First-principles data

Formula & Symmetry & Case & Method & Result \\
\hline
Cu8Ni2RuCo & I4/mmm & - & HLE17 & density of states within about 0.4 eV of the Fermi level 0.552 states/eV per atom; spin polarisation near the Fermi level -26.80 %; largest spin moment on one atom 1.896 μB \\
RhNiMnTa & I-4m2 & -0.75% uniaxial strain along [001] & PBEsol & density of states within about 0.4 eV of the Fermi level 0.837 states/eV per atom; largest spin moment on one atom 2.417 μB; energy relative to the unstrained cell 0.674 meV/atom; uniaxial stress, positive in tension -1.884 GPa \\